DFT results

With r2SCAN+rVV10 shifted to the HSE06 gap, we obtain for Cs4SrCl6 [R-3c] a direct optical absorption onset E_onset at 1 μm⁻¹ of 6.41 eV, a calculated optical absorption onset relative to Eg of 0.03 eV, a direct optical absorption onset E_onset at 10 μm⁻¹ of 7.24 eV, a 589 nm absorption coefficient due to k-conserving transitions of 0.00 per μm and a limiting efficiency of a 0.5-micrometre-thick solar cell based on the direct absorption spectrum of 0.0 %.